First-principles data

single Zn adatom at a close-packed step on vicinal Ta(110); r²SCAN+rVV10 (remark: this method missed its lab check on metal adatoms; the slab's magnetism may be an artefact); adsorption energy at the step's foot, from the free atom (negative if bound): -2.422 eV
single Ti adatom at a type-A step edge (square microfacet) of Ir(111); DFT-PBEsol (remark: the same calculation in r2SCAN+rVV10 missed its lab check on metal adatoms); adsorption energy at the step's foot, from the free atom (negative if bound): -8.457 eV
isolated Ni adatom at the B-type step (triangular microfacet) on Mg(0001); r²SCAN+rVV10 (remark: this method missed its lab check on metal adatoms; the adatom is metastable, as it's lower once it enters or rearranges the surface); adsorption energy at the step's foot, from the free atom (negative if bound): -3.744 eV
single Ru adatom at a type-A step edge (square microfacet) of Re(0001); DFT-PBEsol (remark: the same calculation in r2SCAN+rVV10 missed its lab check on metal adatoms); adsorption energy at the step's foot, from the free atom (negative if bound): -8.057 eV
single Hf adatom at a close-packed step on vicinal Au(100); DFT-PBEsol (remark: the same calculation in r2SCAN+rVV10 missed its lab check on metal adatoms; the adatom is metastable, as it's lower once it enters or rearranges the surface); adsorption energy at the step's foot, from the free atom (negative if bound): -6.948 eV
isolated Ni adatom at the B-type step (triangular microfacet) on Al(111); DFT-PBEsol (remark: the same calculation in r2SCAN+rVV10 missed its lab check on metal adatoms; the adatom is metastable, as it's lower once it enters or rearranges the surface); adsorption energy at the step's foot, from the free atom (negative if bound): -5.788 eV
a single Ta adatom at a B step (with a triangular microfacet) of Co(0001); r²SCAN+rVV10 (remark: this method missed its lab check on metal adatoms); adsorption energy at the step's foot, from the free atom (negative if bound): -7.314 eV
single Pt adatom at a type-A step edge (square microfacet) of Zn(0001); r²SCAN+rVV10 (remark: this method missed its lab check on metal adatoms; the adatom is metastable, as it's lower once it enters or rearranges the surface); adsorption energy at the step's foot, from the free atom (negative if bound): -6.156 eV
a single Mo adatom at an A step (with a square microfacet) of Zr(0001); r²SCAN+rVV10 (remark: this method missed its lab check on metal adatoms; the slab's magnetism may be an artefact); adsorption energy at the step's foot, from the free atom (negative if bound): -5.149 eV
single Ag adatom at a type-A step edge (square microfacet) of Hf(0001); RPBE (remark: the same calculation in r2SCAN+rVV10 missed its lab check on metal adatoms; the program warned about an electronic state; the slab's magnetism may be an artefact); adsorption energy at the step's foot, from the free atom (negative if bound): -2.850 eV
a single Mg adatom at an A step (with a square microfacet) of Pt(111); RPBE (remark: the same calculation in r2SCAN+rVV10 missed its lab check on metal adatoms); adsorption energy at the step's foot, from the free atom (negative if bound): -3.445 eV
isolated Sb adatom at the B-type step (triangular microfacet) on Rh(111); DFT-PBEsol (remark: not checked against measurements); adsorption energy at the step's foot, from the free atom (negative if bound): -5.785 eV